Formula & Space group & Theory & Volume [Å³ per atom] \\
\hline
Ca₈InGa₂ & #12 & r²SCAN & 31.7 \\
ordered LiGa₀.₅Al₀.₅S₂ & #82 & r²SCAN & 19.9 \\